Simulation summary

Calculations on HfTa2Ge2 (P4/mbm) with PBEsol yield an elastic stiffness constant C33 of 292.9 GPa, an elastic stiffness constant C44 of 122.2 GPa, a maximum zone-centre vibrational frequency of the computational cell of 277.1 1/cm, a Poisson's ratio ν_H in the Hill approximation of 0.257, a polycrystalline longitudinal sound velocity of 4.937 km s⁻¹ and a transverse wave speed c_T in a polycrystalline solid of 2.825 km s⁻¹. With PBEsol, we obtain for LaScNiP2 (P63mc) an elastic stiffness constant C33 of 190.1 GPa, an elastic stiffness constant C44 of 83.45 GPa, a Poisson's ratio ν_H in the Hill approximation of 0.245, a polycrystalline longitudinal sound velocity of 6.181 km s⁻¹, a transverse wave speed c_T in a polycrystalline solid of 3.593 km s⁻¹ and a Debye temperature from elastic wave velocities of 449.5 K. With PBEsol, we obtain for Y3RuAu2 (P4/mmm) an elastic stiffness constant C33 of 157.4 GPa, an elastic stiffness constant C44 of 39.99 GPa, a Poisson's ratio ν_H in the Hill approximation of 0.332, a polycrystalline longitudinal sound velocity of 3.989 km s⁻¹, a transverse wave speed c_T in a polycrystalline solid of 1.999 km s⁻¹ and a Debye temperature from elastic wave velocities of 241.4 K. Calculations on Ga7AlP2Sb6 (R3m) with PBEsol yield an elastic stiffness constant C33 of 116.2 GPa, an elastic stiffness constant C44 of 29.56 GPa, a Poisson's ratio ν_H in the Hill approximation of 0.261 and a Vickers hardness predicted by an empirical model of 4.885 GPa. Calculations on Ir2ZnAl (P4/mmm) with PBEsol yield an elastic stiffness constant C33 of 378.5 GPa, an elastic stiffness constant C44 of 138.0 GPa, a Poisson's ratio ν_H in the Hill approximation of 0.289, a polycrystalline longitudinal sound velocity of 5.240 km s⁻¹, a transverse wave speed c_T in a polycrystalline solid of 2.857 km s⁻¹ and a Debye temperature from elastic wave velocities of 399.5 K. Calculations on PtNi2Cu5 (I4/mmm) with PBEsol yield an elastic stiffness constant C33 of 238.2 GPa, an elastic stiffness constant C44 of 110.2 GPa, a Poisson's ratio ν_H in the Hill approximation of 0.347, a polycrystalline longitudinal sound velocity of 5.054 km s⁻¹, a transverse wave speed c_T in a polycrystalline solid of 2.444 km s⁻¹ and a Debye temperature from elastic wave velocities of 361.6 K. With PBEsol, we obtain for Ti2V2Mn (I4/mmm) an elastic stiffness constant C33 of 266.8 GPa, an elastic stiffness constant C44 of 10.78 GPa and a Poisson's ratio ν_H in the Hill approximation of 0.404. With PBEsol, we obtain for Zr4ZnSb (P4/mcc) an elastic stiffness constant C33 of 192.2 GPa, an elastic stiffness constant C44 of 87.19 GPa, a Poisson's ratio ν_H in the Hill approximation of 0.274, a polycrystalline longitudinal sound velocity of 5.128 km s⁻¹, a transverse wave speed c_T in a polycrystalline solid of 2.862 km s⁻¹ and a Debye temperature from elastic wave velocities of 345.1 K. With PBEsol, we obtain for Ti4AuGaC2 (P-6m2) an elastic stiffness constant C33 of 306.6 GPa, an elastic stiffness constant C44 of 78.55 GPa, a Poisson's ratio ν_H in the Hill approximation of 0.270, a polycrystalline longitudinal sound velocity of 6.134 km s⁻¹, a transverse wave speed c_T in a polycrystalline solid of 3.445 km s⁻¹ and a Debye temperature from elastic wave velocities of 480.4 K. Experiment gives CdSnO3 (perovskite structure, Pnma) a longitudinal speed of sound of 6.33 km/s (polycrystal) and a transverse speed of sound of 3.38 km/s (polycrystal). With r2SCAN, we obtain for CdSnO3 (R3c) an elastic stiffness constant C33 of 214.8 GPa, an elastic stiffness constant C44 of 79.87 GPa, a Poisson's ratio ν_H in the Hill approximation of 0.303, a polycrystalline longitudinal sound velocity of 6.132 km s⁻¹, a transverse wave speed c_T in a polycrystalline solid of 3.260 km s⁻¹ and a Debye temperature from elastic wave velocities of 468.7 K. Calculations on Co2CuAl4 (I4/mmm) with PBEsol yield an elastic stiffness constant C33 of 160.1 GPa, an elastic stiffness constant C44 of 62.08 GPa, a Poisson's ratio ν_H in the Hill approximation of 0.288, a polycrystalline longitudinal sound velocity of 6.135 km s⁻¹, a transverse wave speed c_T in a polycrystalline solid of 3.346 km s⁻¹ and a Debye temperature from elastic wave velocities of 468.9 K. With HSE06, we obtain for Y2AgSn (P4/mmm) an elastic stiffness constant C33 of 89.45 GPa, an elastic stiffness constant C44 of 41.21 GPa and a Poisson's ratio ν_H in the Hill approximation of 0.303. With PBEsol, we obtain for MgCuSb (P63mc) an elastic stiffness constant C33 of 128.0 GPa, an elastic stiffness constant C44 of 33.47 GPa, a Poisson's ratio ν_H in the Hill approximation of 0.298, a polycrystalline longitudinal sound velocity of 4.423 km s⁻¹, a transverse wave speed c_T in a polycrystalline solid of 2.374 km s⁻¹ and a Debye temperature from elastic wave velocities of 294.7 K. With PBEsol, we obtain for Zr5Ti4Ir4 (I4/m) an elastic stiffness constant C33 of 212.5 GPa, an elastic stiffness constant C44 of 57.38 GPa, a Poisson's ratio ν_H in the Hill approximation of 0.377, a polycrystalline longitudinal sound velocity of 4.667 km s⁻¹, a transverse wave speed c_T in a polycrystalline solid of 2.071 km s⁻¹ and a Debye temperature from elastic wave velocities of 264.1 K. Calculations on SrRuPF (P4/nmm) with PBEsol yield an elastic stiffness constant C33 of 107.7 GPa, an elastic stiffness constant C44 of 40.36 GPa, a Poisson's ratio ν_H in the Hill approximation of 0.277, a polycrystalline longitudinal sound velocity of 5.200 km s⁻¹, a transverse wave speed c_T in a polycrystalline solid of 2.886 km s⁻¹ and a Debye temperature from elastic wave velocities of 371.6 K. With PBEsol, we obtain for WIr8 (I4/mmm) an elastic stiffness constant C33 of 622.7 GPa, an elastic stiffness constant C44 of 284.8 GPa, a Poisson's ratio ν_H in the Hill approximation of 0.242, a polycrystalline longitudinal sound velocity of 5.575 km s⁻¹, a transverse wave speed c_T in a polycrystalline solid of 3.252 km s⁻¹ and a Debye temperature from elastic wave velocities of 443.6 K.